DFT results

| Formula | Symmetry | Case | Theory | Remark | Result | experiment |
|---|---|---|---|---|---|---|
| Cd2ClI5Mn | Cm | - | optB86b-vdW | - | theoretical E_g 1.3 eV | - |
| AlN6Sc5 | Pmmm | - | PBEsol | without LO-TO splitting | ω_max(Γ) 688 cm^-1 | - |
| CuHfInNi | F-43m | -3% biaxial strain in the (001) plane | r2SCAN | - | theoretical E_g 0.0 eV | - |
| Al2GeSe | I-42d | - | PBEsol | doubtful | relative permittivity ε_r (electronic contribution, averaged over directions) 11.03; long-wavelength index of refraction (isotropic average) 3.321 | - |
| SSe2Y2 | Immm | - | DD-r2SCANH | - | theoretical E_g 2.3 eV | - |
| O6SnTiZn2 | R3 | - | evGW0@r2SCAN | - | theoretical E_g 4.9 eV | - |
| BeHg2S5Zn2 | R3m | - | r2SCAN | - | lowest optical phonon frequency at Γ (imaginary shown as negative) 21.37 cm^-1; isotropic average of the lattice thermal conductivity tensor at 300 K 1.496 W/(m·K); phonon thermal conductivity κ_ph in the plane normal to c at 300 K 1.985 W/(m·K); directionally averaged lattice thermal conductivity at 300 K without isotope scattering 1.519 W/(m·K) | - |
| CuLaO2 | Pmma | - | r2SCAN | - | mass per unit volume 6.009 g/cm³; mean NN distance 2.111 Å; length of lattice vector a 5.152 Å; b-axis length 5.036 Å; lattice constant c 4.995 Å; mean radius of the first coordination shell around the oxygen site 2.297 Å | - |
| CrNi2PtN | P4/mmm | - | rev-vdW-DF2 | - | magnetization M 0.5 μB/atom | - |
| MgSSeSr | R3m | - | PBEsol | - | lowest optical phonon frequency at Γ (imaginary shown as negative) 118.1 cm^-1; isotropic average of the lattice thermal conductivity tensor at 300 K 3.000 W/(m·K); phonon thermal conductivity κ_ph in the plane normal to c at 300 K 2.831 W/(m·K); κ_ph ∥ c at 300 K 3.337 W/(m·K); directionally averaged lattice thermal conductivity at 300 K without isotope scattering 3.036 W/(m·K) | - |
| Al2SrZn2 | P4/mmm | - | r2SCAN | - | atomic volume 20 Å³/atom | - |
| LaPt | P6_3/mmc | - | rSCAN | - | formation energy from the elements -1.2 eV per atom | LaPt (Cmcm): formation enthalpy -199 kJ/mol (298 K, high temperature calorimetry) |